DFT results

According to CCSD(T)//ωB97X-D3(BJ), gaseous BiI (name: bismuth monoiodide) (remark: not checked against measurements) has a vertical ionization energy of 7.70 eV and an adiabatic ionization energy of 7.77 eV.